DFT-HSE06 run on AgCu3Al6 (space group P3m1), Pd atom occupying a Cu lattice site (site 1 of 3), 1 out of 12 finished: density of states within about 0.4 eV of the Fermi level = 0.229 states/eV per atom
HSE12 run on GeSi3C3Sn (space group Amm2), As atom occupying a C lattice site (4-fold site), 1 out of 12 finished: density of states within about 0.4 eV of the Fermi level = 0.066 states/eV per atom
DFT-HSE06 run on Ca2RhZn3 (space group R-3m), neutral missing Rh atom, 24-atom supercell finished: density of states within about 0.4 eV of the Fermi level = 0.411 states/eV per atom
DFT-PBEsol run on Mg2RhBiO6 (space group R3) finished: density of states within about 0.4 eV of the Fermi level = 0.360 states/eV per atom
optB86b-vdW run on Ta5GaB2 (space group Fmmm) finished: density of states within about 0.4 eV of the Fermi level = 0.471 states/eV per atom
DFT (LDA) run on ordered TiIn0.5Al0.5 (space group P4/mmm) finished: density of states within about 0.4 eV of the Fermi level = 0.848 states/eV per atom
r2SCAN+SOC run on D022 VAl3 (space group I4/mmm), Ir substituting for V, 1 in 9 finished: density of states within about 0.4 eV of the Fermi level = 0.272 states/eV per atom
DFT-HSE06 run on KV5S8 (space group C2/m) (remark: doubtful: the average over energy may be far from the value at the Fermi level itself, and can even change the other way) finished: density of states within about 0.4 eV of the Fermi level = 0.008 states/eV per atom
DFT-PBEsol run on NbMo15 (space group Pm-3m), neutral Nb-on-Mo antisite defect (site 1 of 4), 32-atom supercell finished: density of states within about 0.4 eV of the Fermi level = 0.576 states/eV per atom
DFT-HSE06 run on Ti7VCN7 (space group R3m), As substituting for N (site 5 of 7), 4.76% As finished: density of states within about 0.4 eV of the Fermi level = 0.329 states/eV per atom
optPBE-vdW run on CsUCuSe3 (space group Cmcm) finished: density of states within about 0.4 eV of the Fermi level = 0.756 states/eV per atom, spin polarisation near the Fermi level = 98.53 %, largest spin moment on one atom = 2.066 μB
DFT-PBEsol run on RhCo3N (space group Pm-3m) finished: density of states within about 0.4 eV of the Fermi level = 1.230 states/eV per atom, spin polarisation near the Fermi level = -47.56 %, largest spin moment on one atom = 1.552 μB
MS1 run on Hf8C3N3S2 (space group P-3m1), neutral missing Hf atom (next to 6 N), 48-atom supercell finished: density of states within about 0.4 eV of the Fermi level = 0.239 states/eV per atom
DFT-HSE06 run on L12 TiIr3 (space group Pm-3m), As atom occupying an Ir lattice site, 1 out of 24 finished: density of states within about 0.4 eV of the Fermi level = 0.376 states/eV per atom
MS-B86bl run on Sc3CoAl5 (space group Amm2), neutral Co interstitial, 36-atom supercell finished: density of states within about 0.4 eV of the Fermi level = 0.507 states/eV per atom
N12 run on Pd4AuZn5 (space group P4/mmm) finished: density of states within about 0.4 eV of the Fermi level = 0.280 states/eV per atom
DFT-HSE06 run on LaCu2SnSb (space group Cmme), Zn atom occupying a Cu lattice site (5-fold site), 1 out of 12 finished: density of states within about 0.4 eV of the Fermi level = 0.176 states/eV per atom
DFT-r2SCAN run on Ag3Cu2NiSn2 (space group P-4m2), Co substituting for Ni, 1 in 4 finished: density of states within about 0.4 eV of the Fermi level = 0.387 states/eV per atom
DFT-r2SCAN run on ZrNi2Si2 (space group I4/mmm), Zn atom occupying a Ni lattice site, 1 out of 10 finished: density of states within about 0.4 eV of the Fermi level = 0.481 states/eV per atom
v2-sregTM run on TaNbSn (space group I4mm) finished: density of states within about 0.4 eV of the Fermi level = 0.513 states/eV per atom
v2-sregTM run on La8AsSe4S3 (space group R-3m) finished: density of states within about 0.4 eV of the Fermi level = 0.511 states/eV per atom
optB88-vdW run on MgCu2SnTe4 (space group P-42m), neutral missing Sn atom, 32-atom supercell finished: density of states within about 0.4 eV of the Fermi level = 0.528 states/eV per atom
r2SCAN+D3(BJ) run on Ca2Ir4ZnP3 (space group P-4m2), neutral Ir vacancy (site 3 of 3), 30-atom cell finished: density of states within about 0.4 eV of the Fermi level = 0.331 states/eV per atom
HSEsol run on Nb2Si3C5 (space group P3m1), neutral missing C atom (site 1 of 5), 40-atom supercell finished: density of states within about 0.4 eV of the Fermi level = 0.242 states/eV per atom